Simulation summary

Ti2S3Se (#156)
functional: PBE+D3(BJ)
density ρ: 4.030 g/cm3
nearest-neighbor distance averaged over all atoms: 2.431 angstrom
unit-cell parameter a: 3.387 angstrom
unit-cell edge length c: 11.24 angstrom
average of the 6 shortest interatomic distances from the Ti site: 2.444 angstrom